Computed values

monoclinic Au2HgSiSSe3 (Cm, no. 8) by HSE06 -> computed smallest valence-to-conduction band gap at the same k-point 1.612 eV, median optical transition energy 5.503 eV
LiRuNiGa (F-43m) by r²SCAN -> bulk modulus B 160 GPa
rhombohedral Nb3TaC3 (R3m, no. 160) by r²SCAN -> mass density 9.437 g cm⁻³, mean NN distance 2.195 Å, a 3.139 Å, unit-cell parameter c 30.66 Å, average distance from the Ta site to its 3 nearest neighbors 2.163 Å
tetragonal Sc4AsS3 (I4/mmm, no. 139) by r²SCAN -> atomic volume 19 Å³/atom
cubic Ti6In2O (Fm-3m, no. 225) by MS0 (remark: doubtful: it includes the strain energy of another functional's geometry) -> energy difference ΔE with respect to the P-3m1 phase 13.91 meV per atom
monoclinic Ga6PAs5 (Cm, no. 8), -1% biaxial strain parallel to (010) by PET-OMat-S (machine-learned potential) -> total energy per atom referenced to zero strain 1.891 meV per atom, average in-plane stress (tensile positive) -1.347 GPa
orthorhombic Cr4CoNiB4 (Pmmm, no. 47), +2% biaxial strain parallel to (100) by revTPSS -> computed VBM–CBM gap 0.0 eV
cubic Ca6In2O (Fm-3m, no. 225), -1% biaxial strain parallel to (110) by r²SCAN -> mass density 3.318 g cm⁻³, mean NN distance 2.642 Å, shortest center-to-vertex distance in the Ca coordination polyhedron 2.394 Å, maximum first-shell bond length around calcium 2.405 Å, out-of-plane strain ε_⊥ for the (110) orientation 0.616 %
tetragonal RuPtAl2 (P4/mmm, no. 123) by PET-OMat-S (machine-learned potential) -> elastic constant C44 109.1 GPa, Poisson's ratio (Hill) 0.270, aggregate compressional wave velocity V_P 5.653 km s⁻¹, polycrystalline transverse sound velocity 3.174 km s⁻¹, Debye temperature derived from elastic moduli 437.1 K
Ca3FeNb2O9 (P-3m1), at 6 GPa by HSE06 -> total magnetic moment per atom 0.3 μB per atom
monoclinic YAgS2 (C2/m, no. 12) by PET-OMAD-S (machine-learned potential) -> atomic volume 22 Å³/atom
rhombohedral Mg3Ga2O6 (R3m, no. 160) by SevenNet-l3i5 (machine-learned potential) -> lowest ω_opt(Γ) (< 0 if imaginary) 62.98 cm⁻¹